- LaYO₃ [P6̄m2, #187], +0.8% biaxial strain in the (0001) plane: HSE06 unit cell dimension a 6.185 Å, c-axis length 3.130 Å, D_calc 4.417 g cm⁻³, average distance from each atom to its closest neighbor 2.338 Å, shortest Y–neighbor distance in the first coordination shell 2.314 Å, maximum first-shell Y–neighbour separation r_max 2.314 Å
- Ba₃CaTi₄O₁₀ [I4/mmm, #139]: HSE06 average volume per atom 13.9 Å³/atom
- Hf2TaVS8 [P3m1], on the lattice of Hf2TaZrS8: vdW-DF2 (remark: doubtful) near-Fermi-level density of states (DOS, window half-width ≈ 0.4 eV) 0.455 states/eV per atom
- HfTa₆Nb₂ [P3̄m1, #164]: WC near-Fermi-level density of states (DOS, window half-width ≈ 0.2 eV) 1.361 states/eV per atom